First-principles data

NpPd5Al2 (I4/mmm)
functional: DFT-PBEsol
non-f band gap (PBEsol, valence from the Hubbard-I limit): 0.0 eV

NpOsB4 (Cmmm)
functional: DFT-PBEsol
non-f band gap (PBEsol, valence from the Hubbard-I limit): 0.0 eV

LaEuPd6 (P4/mmm)
functional: DFT-PBEsol
non-f band gap (PBEsol, valence from the Hubbard-I limit): 0.0 eV